The band of the wag of SiH2 bonded to Cl and Ge (one mode per cell) at the reacting site after the step SiH2Cl2(g) → SiH2Cl* + Cl* (at two bonded surface atoms (bare Ge and bare Ge)) on otherwise H-terminated Si(110) (1.3 nm² cell) was studied in r2SCAN+rVV10 (remark: the product may have lower forms), where its harmonic wavenumber equals 802 cm-1 and its harmonic wavenumber with D in place of H equals 598 cm-1.
A substitutional B impurity at the Si site in α-quartz SiO₂ (charge -1, C2 symmetry, local vibrational mode: the 2nd highest of 2, in a phonon gap) was studied in HSE06 at r2SCAN's lattice (remark: its lab check passed, but had no case like this; may lie within the host's longitudinal optical band), where its harmonic wavenumber equals 912 cm-1.